Computed values

PET-OMat, anharmonic (SCPH), on a structure that the potential relaxed and DFT didn't run on tetragonal CdGe4Te5 (I4/m), temperature: 600 finished: lowest static frequency in the superlattice at 600 K by SCPH in a learned potential = -26 cm⁻¹, static frequency of the softest mode that doubles the cell at 600 K by SCPH in a learned potential = 23 cm⁻¹, static frequency of the lowest optical mode at Γ at 600 K by SCPH in a learned potential = -26 cm⁻¹, static frequency of the lowest optical mode at Γ, if it's polar, at 600 K by SCPH in a learned potential = -26 cm⁻¹, anharmonicity σ at 600 K by SCPH in a learned potential = 0.64, volume at 600 K by SCPH in a learned potential = 28.93 Å³ per atom